First-principles data

NiAlCl6 in C2/m, +4.5% biaxial strain in the (100) plane by rev-vdW-DF2 -> atomic volume 22.8 Å3/atom
MoCo₅ in Cmmm, biaxial ε∥ = +1.5%, (100) plane by MACE-MPA-0 (machine-learned potential) -> atomic volume 11.6 Å3/atom
Sr₃Mg₂As₄ in C2/m by MACE-MPA-0 (machine-learned potential) -> atomic volume 26.9 Å3/atom
CoCu₁₁ in C2/m by r2SCAN -> atomic volume 11.5 Å3/atom